Within r²SCAN, Cr at the Σ5 (310)[001] symmetric tilt grain boundary in fcc Ir (substituting on the most open Ir site, one solute atom per 0.94 nm²) (remark: this method missed its lab check) is found to have a segregation energy relative to a substitutional site in bulk Ir (negative = favorable segregation) of 0.10 eV.
Within HSE06 ΔSCF on r2SCAN geometries, a Ga atom (with a share of the trapped electrons; neighbours O at 1.89, 1.90 and 1.94 Å; nearest metal Ga at 2.49 Å; 1.51 Å from the defect) at an O vacancy (charge 0; the missing O was bonded to 3 Ga; nearest metals Ga at 1.5 Å, Ga at 1.5 Å, Ga at 2.4 Å, Ga at 2.9 Å and Ga at 3.3 Å) in amorphous Ga-Zn oxide (Ga:Zn = 5:1) (remark: not checked against measurements; a learned potential made the glass) is found to have a gallium 2p core-level binding energy minus its mean value in the film without defects of -0.80 eV.
One H2 molecule in amorphous CaMgSi2O6 (at one cell's bottleneck, in a ring of 4 Ca, 1 Mg, 1 Si and 6 O atoms, centred 1.93 Å from the nearest atom of the undisturbed glass, closest contact H to O 2.01 Å) was studied in r2SCAN+rVV10 (remark: not checked against measurements; a learned potential made the glass), where its Ea for permeation (highest transition state on the easiest route through the glass vs. the free gas) equals 0.79 eV, its activation energy for diffusion, from the most stable site to the top of the easiest path through the glass equals 0.84 eV and its ZPE correction to the permeation barrier equals 0.19 eV.
Within transition-state theory on r2SCAN+rVV10, the etch step *Ga + *NH + HF(g) + H2O(g) → *Ga-F + *NH-H + H2O(g) (HF splitting its H-F bond over Ga and NH, with H2O as the proton's relay) on GaN(10-10) facet whose top Ga atoms each carry one NH₂ and whose top N atoms each carry one H (0.99 nm² cell) (remark: not checked against measurements; a lower path may exist; the products lie above the transition state) is found to have a log10 k (k in s⁻¹, reaction from the adsorbed state, 25 °C) of -29.2, a log10 k (k in s⁻¹, reaction from the adsorbed state, 250 °C) of -10.9 and a log10 k (k in s⁻¹, reaction from the adsorbed state, 600 °C) of -1.1.
Within r²SCAN, C_O in bixbyite In₂O₃ (Ia-3) (net spin 1 μB at charge +3 and 0 μB at charge +2) (remark: it has rearranged away from the named sites; a lower state was found; one charge is never the lowest (negative U)) is found to have a mass-weighted atomic displacement between the relaxed +3 and +2 charge states of 6.94 amu^½ Å and a largest atomic displacement between the +3 and +2 charge states of 0.57 angstrom.
Within DFT-LDA, Ba₄Ti₃O₁₀ in the Ruddlesden-Popper structure ((001) film at +2% biaxial strain, space group Fmm2, the ideal Ruddlesden-Popper cell's axes a ≤ b) (remark: not checked against measurements) is found to have a site-averaged Ti polar displacement δa of 0.123 angstrom, a b component of the average Ti polar displacement of 0.123 angstrom and a mean polar off-centring of titanium along the c axis of 0.000 angstrom.
Within r²SCAN, Cd_Al in OsAl (Pm-3m) (remark: not checked against measurements) is found to have a dissolution energy of Cd with elemental bulk Cd and Al as reference states of 3.54 eV.
Within ωB97X-D3(BJ), the transition state of the gas-phase oxidative addition Rh(MeCp) + CH3CH2I → Rh(C2H5)(MeCp)I (triplet path) is found to have a length of the breaking C–I bond of 2.27 angstrom, a Mayer bond order (MBO) of the C–I bond being broken of 0.82, an incipient Rh–C bond distance of 2.40 angstrom, a Rh–C Mayer bond order (forming bond) of 0.27, an incipient Rh–I bond distance of 2.62 angstrom and a Rh–I Mayer bond order (forming bond) of 0.53.
The ligand transfer F* + AlCl(CH3)2 → CH3* + AlFCl(CH3), which hands CH3 to a top In atom (originally bonded to 6 F; already with 2 CH3 in place of as many F) on InF3(01-12) (1.17 nm² cell) was studied in RPBE//r2SCAN+rVV10 (remark: r2SCAN+rVV10 missed its lab check on barriers; a higher saddle may lie on the way; a lower path may exist; other bonds change too; the barrier may be largely the molecule's release from another site), where its activation energy Ea, referenced to the adsorbed state equals 1.07 eV, its transition-state energy relative to the separated reactants equals -0.34 eV, its reverse activation energy from the adsorbed products equals 2.15 eV and its effective activation energy Ea,eff (largest uphill climb from any state to a later one, desorption included) equals 1.43 eV.
Within r²SCAN, AlAs (F-43m) (in biaxial tension in (100), equal strains in the plane, free along its normal) is found to have an interatomic distance of the most elongated Al-As neighbor pair at 0% applied biaxial strain of 2.457 angstrom, an interatomic distance of the most elongated Al-As neighbor pair at 0.8% applied biaxial strain of 2.464 angstrom, an interatomic distance of the most elongated Al-As neighbor pair at 2% applied biaxial strain of 2.475 angstrom, an interatomic distance of the most elongated Al-As neighbor pair at 4% applied biaxial strain of 2.492 angstrom, an interatomic distance of the most elongated Al-As neighbor pair at 6% applied biaxial strain of 2.510 angstrom and an interatomic distance of the most elongated Al-As neighbor pair at 8% applied biaxial strain of 2.527 angstrom.
the gas-phase reaction NiHI → Ni + HI was studied in transition-state theory on CCSD(T)//PBE0-D3(BJ) (remark: not checked against measurements; the saddle lies below the separated products; spin-orbit coupling is treated only roughly; a ground state's spin is unsure; a large T1 diagnostic; the program warned about an electronic state), where its base-10 logarithm of the high-pressure limiting rate constant (in s⁻¹) at 200 °C equals -5.9, its base-10 logarithm of the high-pressure limiting rate constant (in s⁻¹) at 300 °C equals -2.3 and its base-10 logarithm of the high-pressure limiting rate constant (in s⁻¹) at 400 °C equals 0.1.
The C_O-Si_Hf associate in HfO₂ (Pca2₁) (charge -1, spin 1/2, on the O site with 4 Hf at a mean 2.18 Å, about C1 symmetry) was studied in DD-PBE0 on HSE06 geometries (remark: this charge is never the stable one; the electron may be partly the host's own), where its sum of C atomic spin populations equals 0.70 electrons, its sum of Hf atomic spin populations equals 0.11 electrons, its sum of O atomic spin populations equals 0.19 electrons and its sum of Si atomic spin populations equals 0.00 electrons.
An In atom (with a share of the trapped electrons; neighbours O at 2.18, 2.25, 2.25, 2.37 and 2.42 Å; nearest metal Ga at 2.65 Å; 5.7 Å from the defect) at interstitial H (charge -1; as a hydroxyl; nearest metals Ga at 2.3 Å, Ga at 2.4 Å, In at 2.7 Å, In at 2.8 Å and In at 3.0 Å) in amorphous InGaZnO_x (In/Ga/Zn molar ratio 2/3/1) was studied in HSE06 on r2SCAN geometries (remark: such values missed their lab check, which had only other elements; a learned potential made the glass; metals trap two of the electrons, and in HSE06 such forms are almost never as stable as charge +1; includes a lasting rearrangement of the glass), where its ¹¹⁵In quadrupolar coupling constant C_Q equals -240 MHz and its electric-field-gradient (EFG) asymmetry η equals 0.44.
Within r2SCAN+rVV10, the etch step HBr(g) → Br (on 1 Zr) + H (on 1 O) (HBr splitting its H-Br bond, starting over Zr and O) on fluorinated monoclinic ZrO2(001), with 7.5 bridging F per nm² (1.07 nm² cell) (remark: not checked against measurements; no saddle was found) is found to have an activation energy relative to the start of the reaction path of 0.00 eV.
Within HSE, V_Ga near the Al₂O₃/(110)-oriented In₀.₅Ga₀.₅As interface (1.0 Å into the In0.5Ga0.5As from interface 1, the upper (110) face of In0.5Ga0.5As against Al2O3, at a site bonded to 3 As + 1 O, Fermi level at the VBM of In0.5Ga0.5As, against α-Ga) (remark: one site in one model; the defect moves or rebonds away from this site; includes a wider rearrangement of the stack; not converged with the cell's size; a hybrid's energy for a metal is a doubtful reference; not checked against measurements) is found to have a formation energy of the +2 charge state of 1.95 eV and a formation energy of the +1 charge state of 1.66 eV.
A Cl atom (in CH3AlCl; bonded to Al, and to Si of the surface) of reacted AlMe2Cl (split into CH3AlCl (on Ge and Si) and CH3 (on Si)) on clean Si₀.₅Ge₀.₅(100)-p(2×2) with buckled dimers (coverage 0.82 per nm²) was studied in r2SCAN ΔSCF on r2SCAN+rVV10 geometries (remark: not checked against measurements; one random arrangement of the alloy; other products may be lower), where its Cl 2p3/2 core-level shift vs. gas-phase dimethylaluminum chloride (Cl bonded to Al) equals -0.39 eV, its initial-state part of the Cl 2p3/2 shift (relative to Cl bonded to Al in gaseous AlMe2Cl) equals 2.16 eV and its final-state (screening) part of the Cl 2p3/2 shift (relative to Cl bonded to Al in gaseous AlMe2Cl) equals -2.55 eV.
Within TASK on r2SCAN geometries, wurtzite-phase CdS (P6_3mc) with an Al concentration of 2.8×10²⁰ cm⁻³ (1.39% of the Cd sites) (periodic array of neutral dopants, at the undoped r2SCAN+rVV10 lattice, no spin-orbit coupling) (remark: the same calculation in HSE06 missed its lab check) is found to have a calculated Eg(charged) − Eg(neutral) for the undoped host with as many extra electrons in jellium of -0.025 eV, an optical gap widening in a charged cell of the undoped host with as many extra electrons and a uniform positive background of 0.642 eV, a Drude effective mass of the pure host with as many conduction electrons on a homogeneous positive background of 0.330 mₑ and an unscreened plasma frequency of the undoped host with the same number of electrons in a jellium background of 1.08 eV.
Within r2SCAN+rVV10, a 4-atom In cluster on bare C54-TiSi2(001) (remark: the thin slab distorts; the surface is metastable, as it has a lower form; this method missed its lab check; reactions weren't searched for, so a lower one may exist) is found to have an energy of a surface-bond-breaking form relative to the ground-state intact form of 0.06 eV.
N_O point defect close to the interface of amorphous Al₂O₃ on amorphous In₃GaZn₂O₈ (6.9 Å into the amorphous In3GaZn2O8 from interface 1, at a site bonded to 1 Ga + 1 In + 2 Zn, Fermi level at the VBM of amorphous In3GaZn2O8, against N2 molecules and O2 molecules) was studied in HSE (remark: one site in one model; not checked against measurements), where its formation energy of the 0 charge state equals 4.72 eV and its formation energy of the -1 charge state equals 5.74 eV.
Within harmonic transition-state theory on r2SCAN+rVV10//rev-vdW-DF2, the reaction Rh(acac)(cod)* → Rh(cyclo[CCH2CH2CHCHCH2CH2CH])(acac)* + H* on Rh(211) precovered with 4.5 Si per nm² (1.78 nm² cell, acac: acetylacetonate, cod: 1,5-cyclooctadiene) (remark: the same calculation in rev-vdW-DF2 missed its lab check on clean surfaces' barriers; the slab's lower magnetic state isn't used; may be too fast, as any rise to the separated fragments isn't counted) is found to have a log10 kf(200 °C) in s⁻¹ of 8.3, a log10 kf(300 °C) in s⁻¹ of 9.2, a log10 kf(400 °C) in s⁻¹ of 9.8 and a log10 of the reactive sticking coefficient at 300 °C of 0.0.
An O atom (bonded to 4 Zr at 2.13 to 2.27 Å; 2.3 Å from the defect's centre; 4.2 Å into the amorphous ZrO2 from the interface) at an O vacancy (charge 0; 5.5 Å into the amorphous ZrO2 from the interface) in a stack of amorphous Al₂O₃ capped with amorphous ZrO₂ was studied in r2SCAN ΔSCF on HSE06 geometries (remark: atoms' shifts narrowly missed their lab check; one small model of the interface), where its ΔEB(O 1s) relative to the same atom in the defect-free system equals -0.04 eV.
Within ωB97X-D3(BJ), gaseous W(CO)4(thf)⁺ (doublet, cation of: tetracarbonyl(tetrahydrofuran)tungsten) is found to have a maximum C-W-O angle of 137 degrees.
Ir_Hf in HfB₂ (P6/mmm) (rich limits set by the pure elements or spontaneous vacancies, ignoring other compounds) was studied in r²SCAN (remark: not checked against measurements; may not be converged with the cell's size), where its dissolution energy of Ir from bulk Ir (Hf-rich) equals 5.61 eV and its dissolution energy of Ir from bulk Ir (B-rich) equals 2.40 eV.
Within HSE06-D3(BJ)//r2SCAN+rVV10 with a CCSD(T) cluster correction, the reaction O-SiH2Me* + H2O → O-SiHMe(OH)* + H2 (co-reactant's ligand exchange; following O-H* + SiH3Me → O-SiH2Me* + H2; the grafted Si is bonded to one O of the surface) on α-cristobalite SiO₂(101) with a single-silanol surface concentration of 4.9 × 10¹⁴ cm⁻² (1.63 nm² cell) (remark: r2SCAN+rVV10 missed its lab check on barriers) is found to have a forward barrier from the adsorbed state of 1.60 eV, a transition-state energy relative to the separated reactants of 0.98 eV and a reverse activation energy relative to the adsorbed products of 2.40 eV.